## TiNbP2 [Imm2], (100) surface, 6.6 Å film
PBE results
density of states N(E) averaged over approximately EF ± 0.2 eV: 0.994 states/eV per atom

## AuAg2 [P-3m1], (10-11) surface, 12.0 Å film
revPBE results
density of states N(E) averaged over approximately EF ± 0.2 eV: 0.302 states/eV per atom

## Au6Cu [R-3m], (11-20) facet, 4.4 Å film
PBEsol results
remark: doubtful
density of states N(E) averaged over approximately EF ± 0.2 eV: 0.306 states/eV per atom

## TaW, film, in (100) orientation,, about 8 Å thick, with V for the outermost Ta
AM05 results
density of states N(E) averaged over approximately EF ± 0.2 eV: 1.167 states/eV per atom
spin polarisation of the electronic states near the Fermi level: 25.86 %
largest local magnetic moment (spin contribution): 1.200 μ_B

## tin antimonide [I-4m2], (100) facet, 11.9 Å film
PBEsol results
density of states N(E) averaged over approximately EF ± 0.2 eV: 0.452 states/eV per atom

## BiInMnTe4 [R3m]
LDA results
density of states N(E) averaged over approximately EF ± 0.2 eV: 0.400 states/eV per atom
spin polarisation of the electronic states near the Fermi level: 11.82 %
largest local magnetic moment (spin contribution): 4.462 μ_B

## HfVO4 [Cmmm]
LDA results
density of states N(E) averaged over approximately EF ± 0.2 eV: 0.615 states/eV per atom
spin polarisation of the electronic states near the Fermi level: 99.97 %
largest local magnetic moment (spin contribution): 0.978 μ_B

## Al6Ni [R-3m], (11-20) facet, 4.2 Å film
PBEsol results
density of states N(E) averaged over approximately EF ± 0.2 eV: 0.630 states/eV per atom